DFT results

DFT (r2SCAN) run on Sc₄In₂O (I4/mmm) (remark: without scattering by electrons; metallic, and in good metals electrons carry most of the heat; the lattice part leaves out scattering by electrons, so may be too high) finished: lattice thermal conductivity along a at 300 K by the Boltzmann equation in r2SCAN = 8.43 W/(m K), lattice thermal conductivity along b at 300 K by the Boltzmann equation in r2SCAN = 8.43 W/(m K), lattice thermal conductivity along c at 300 K by the Boltzmann equation in r2SCAN = 1.97 W/(m K), mean lattice thermal conductivity with one isotope of each element at 300 K by the Boltzmann equation in r2SCAN = 6.28 W/(m K), lattice thermal conductivity in its best direction at 300 K by the Boltzmann equation in r2SCAN = 8.43 W/(m K)
DFT (r2SCAN) run on CaAs₂O₆ (P6₃/mcm) finished: lattice thermal conductivity along a at 300 K by the Boltzmann equation in r2SCAN = 23.85 W/(m K), lattice thermal conductivity along b at 300 K by the Boltzmann equation in r2SCAN = 23.85 W/(m K), lattice thermal conductivity along c at 300 K by the Boltzmann equation in r2SCAN = 8.35 W/(m K), free path beyond which half of the heat is carried at 300 K by the Boltzmann equation in r2SCAN = 51.6 nm, mean lattice thermal conductivity with one isotope of each element at 300 K by the Boltzmann equation in r2SCAN = 18.81 W/(m K), share of the heat-carrying phonons' scattering that is by four-phonon collisions at 300 K by the Boltzmann equation in r2SCAN = 3.6 %